Computed values

otherwise hydrogen-covered silicon (110) surface, reaction GeH4(g) → GeH3* + H* (dissociative adsorption; GeH3 goes to the Si atom and H to the Ge atom) at two bonded surface atoms (bare Si and bare Ge), surface supercell of 1.25 nm² | HSE06-D3(BJ)//r2SCAN+rVV10 (remark: not checked against measurements) | energy of adsorption before reaction, with negative values for bound states: -0.47 eV | E_rxn at the most stable site found (product vs. separated reactants): -2.31 eV
bare Si(001)-(2×1) surface, biaxial strain +1.5%, reaction BH3(g) → BH2* + H* (dissociative adsorption) at the two atoms of one dimer (bare Si and bare Si), surface supercell of 2.44 nm² | rev-vdW-DF2//r2SCAN+rVV10 (remark: not checked against measurements) | energy of adsorption before reaction, with negative values for bound states: -1.99 eV | reaction energy from separated reactants to product: -1.96 eV
amorphous SiO₂ (4.1 OH/nm²), etch step (*O)SiF3 + HF(g) → *OH + SiF4(g) (HF breaking the last Si-O back bond; once the site has reacted with 2 HF), initial first coordination shell of one Si: F at 1.56, 1.57, 1.57 Å and O at 1.60 Å, in-plane cell area 1.45 nm² | RPBE//r2SCAN+rVV10 (remark: not checked against measurements; one patch of a glass that a learned potential made; one site of one small amorphous model; the surface is metastable, as it has a lower form) | energy of adsorption before the reaction step (negative if bound): -0.26 eV | overall reaction energy, separated reactants to separated products: -0.34 eV | reaction energy from the separated reactants to the separated products, at the best site found: -0.47 eV | ΔE from separated reactants to adsorbed products, prior to desorption: -0.30 eV
amorphous Si₃N₄ surface terminated with 4.3 NH₂ and 4.3 NH per nm², etch step (*N)2SiF2 + HCl(g) → (*N)SiClF2 + *NH (HCl breaking the Si-N back bond; once the site has reacted with 1 HF), attack on the 1.73 Å bond of the Si with pre-reaction bonds to F (1.59, 1.61 Å) and N (1.73, 1.75 Å), in a cell of 1.16 nm² | r2SCAN+rVV10 (remark: not checked against measurements; one patch of a glass that a learned potential made; one site of one small amorphous model; the surface is metastable, as it has a lower form) | energy change on adsorption of the intact reactant (negative if bound): -0.39 eV
otherwise Cl-saturated Ge(001)(2×1), reaction PH3(g) → PH2* + H* (dissociative adsorption) at the two atoms of one dimer (bare Ge and bare Ge), surface supercell of 2.56 nm² | RPBE//r2SCAN+rVV10 (remark: not checked against measurements) | energy of adsorption before reaction, with negative values for bound states: -0.79 eV | reaction energy from separated reactants to product: -0.90 eV
(100)-oriented β-ZrF₄ surface, ligand transfer F* + SiCl(CH3)3 → Cl* + SiF(CH3)3, which hands Cl to a top Zr atom (originally bonded to 6 F), cell area 1.54 nm² | rev-vdW-DF2//r2SCAN+rVV10 (remark: not checked against measurements) | energy of adsorption before the reaction step (negative if bound): -0.82 eV | overall reaction energy, separated reactants to separated products: -0.08 eV | ΔE from separated reactants to adsorbed products, prior to desorption: -0.73 eV | E_des of the gaseous product: 0.65 eV
clean monoclinic HfO₂(001) surface, etch step SF6(g) → 2 F (each on 2 Hf) + SF4 (on 1 O) (SF6 breaking its S-F bond), cell area 1.06 nm² | r2SCAN+rVV10 (remark: not checked against measurements; the surface is metastable, as it has a lower form) | energy of adsorption before the reaction step (negative if bound): -0.45 eV | reaction energy relative to the separated reactants: -3.66 eV
clean monoclinic ZrO₂(001) surface, etch step *Zr + *OH + HF(g) → *Zr-F + H2O(g) (HF turning OH into H2O; once the site has reacted with 1 HF), cell area 1.07 nm² | r2SCAN+rVV10 (remark: not checked against measurements; the surface is metastable, as it has a lower form) | energy of adsorption before the reaction step (negative if bound): -0.93 eV | overall reaction energy, separated reactants to separated products: 0.72 eV | reaction energy from the separated reactants to the separated products, at the best site found: -0.18 eV | ΔE from separated reactants to adsorbed products, prior to desorption: -1.10 eV
otherwise H-covered 4H-SiC(11-20), reaction H(g) + NH2* → NH* + H2(g) (abstraction by a radical) at a surface Si atom, a neighbouring C bears H, 1.07 nm² cell | ωB97M-V//r2SCAN+rVV10 (remark: not checked against measurements) | energy of adsorption before reaction, with negative values for bound states: 0.05 eV | reaction energy ΔE, separated reactants → separated products: 0.30 eV | energy of the adsorbed products relative to the separated reactants, before desorption: 0.23 eV | product desorption energy: 0.07 eV